According to PBEsol, V<sub>Sb</sub><sup>0</sup> in SbTe<sub>2</sub>I (space group Pmma) (supercell of 32 atoms) has a N(E) within ~0.4 eV of E<sub>F</sub> of 0.402 states/eV per atom. According to PBE, P<sub>N</sub> in TaN (space group P6<sub>3</sub>/mmc) (1/18 substitution) has a N(E) within ~0.4 eV of E<sub>F</sub> of 0.185 states/eV per atom. According to PBEsol, Ti2CuAl (space group P4/mmm) has a N(E) within ~0.4 eV of E<sub>F</sub> of 1.010 states/eV per atom. According to PBEsol, Al substituting for Fe in FeNiAs4 (space group R-3m) (1 in 4) has a N(E) within ~0.4 eV of E<sub>F</sub> of 0.504 states/eV per atom. At the PBE level, C15 NbCr<sub>2</sub> (space group Fd-3m) (remark: doubtful) shows a N(E) within ~0.4 eV of E<sub>F</sub> of 1.036 states/eV per atom. At the r2SCAN level, CuAu<sub>7</sub> (space group Fm-3m) shows a N(E) within ~0.4 eV of E<sub>F</sub> of 0.278 states/eV per atom. At the LDA level, V<sub>Si</sub><sup>0</sup> in FeB-type ZrSi (supercell of 32 atoms) shows a N(E) within ~0.4 eV of E<sub>F</sub> of 0.459 states/eV per atom. At the PBE level, As<sub>Si</sub> in tetragonal WSi<sub>2</sub> (space group I4/mmm) (dopant: As, 10%) shows a N(E) within ~0.4 eV of E<sub>F</sub> of 0.206 states/eV per atom. According to PBEsol, Ge substituting for Si in CoNiSi4 (space group P4/mmm) (under -1% of biaxial strain in the (001) plane, 1 in 16) has a N(E) within ~0.4 eV of E<sub>F</sub> of 0.190 states/eV per atom. At the PBEsol level, Hf<sub>Zr</sub> (next to 5 C and 1 N) in Zr<sub>2</sub>CN (space group P4/mmm) (dopant: Hf, 16.7%) shows a N(E) within ~0.4 eV of E<sub>F</sub> of 0.250 states/eV per atom. According to RPBE, a neutral N vacancy (next to 3 Mo and 3 V) in VMo3N4 (space group P-3m1) (32-atom cell) has a N(E) within ~0.4 eV of E<sub>F</sub> of 0.477 states/eV per atom. At the LDA level, Ag substituting for Cu in NiCuAl2 (space group P4/mmm) (25% Ag) shows a N(E) within ~0.4 eV of E<sub>F</sub> of 0.244 states/eV per atom. At the PBEsol level, Zn<sub>Mg</sub> in MgHf<sub>2</sub>N<sub>3</sub>I (space group P4/mmm) (1/4 substitution) (remark: doubtful) shows a N(E) within ~0.4 eV of E<sub>F</sub> of 0.211 states/eV per atom. At the PBEsol level, Au<sub>Ru</sub> in Ru (dopant: Au, 4.17%) shows a N(E) within ~0.4 eV of E<sub>F</sub> of 0.852 states/eV per atom. At the PBEsol level, Pt<sub>i</sub><sup>0</sup> in Pt<sub>2</sub>Si<sub>3</sub> (space group P6<sub>3</sub>/mmc) (supercell of 30 atoms) shows a N(E) within ~0.4 eV of E<sub>F</sub> of 0.258 states/eV per atom. At the PBE level, V<sub>Mo</sub><sup>0</sup> in ordered TaW<sub>0.5</sub>Mo<sub>0.5</sub>N<sub>2</sub> (space group P-6m2) (supercell of 32 atoms) shows a N(E) within ~0.4 eV of E<sub>F</sub> of 0.366 states/eV per atom.